Computed values

We ran r2SCAN on Mn2YAs2 (I4/mmm, No. 139) and found that its total magnetic moment per atom is 0.00 μB/atom.
We ran r2SCAN on RuNb2B2 (P4/mnc, No. 128) and found that its total magnetic moment per atom is 0.00 μB/atom.
We ran HSE06 on GaScCs2S4 (C2, No. 5) and found that its total magnetic moment per atom is 0.00 μB/atom.
We ran r2SCAN on NiCo2FeB4 (Pmm2, No. 25) and found that its total magnetic moment per atom is 0.13 μB/atom.
We ran HSE06 on BiAuBa2 (Fm-3m, No. 225) and found that its total magnetic moment per atom is 0.00 μB/atom.
We ran PBE on ordered ZrGe0.5Si0.5 (P21/m, No. 11) and found that its total magnetic moment per atom is 0.00 μB/atom.
When Sn2Pd (I41/acd, No. 142) is calculated with r2SCAN, the total magnetic moment per atom is 0.00 μB/atom.
When AlCoNa2O4 (C2/m, No. 12) is calculated with r2SCAN+U, the total magnetic moment per atom is 0.00 μB/atom.
When GaNi3Ti2 (P-3m1, No. 164) is calculated with r2SCAN, the total magnetic moment per atom is 0.17 μB/atom.
When Ba2SeS (R-3m) is calculated with PBE, the total magnetic moment per atom is 0.00 μB/atom.
When GaCo4LiSe6 (P63, No. 173) is calculated with r2SCAN, the total magnetic moment per atom is 0.00 μB/atom.
We ran PBE on Mn2NiPt (I4/mmm) and found that its total magnetic moment per atom is 0.00 μB/atom.
When HPOF2 (Pnma) is calculated with r2SCAN+rVV10, the total magnetic moment per atom is 0.00 μB/atom.
When CuLa2RbS6 (C2/m, No. 12) is calculated with r2SCAN+rVV10, the total magnetic moment per atom is 0.00 μB/atom.
We ran r2SCAN+rVV10 on platinum monosulfide (P42/mmc, No. 131) and found that its total magnetic moment per atom is 0.00 μB/atom.
When PbCdBa (P63mc, No. 186) is calculated with r2SCAN, the total magnetic moment per atom is 0.00 μB/atom.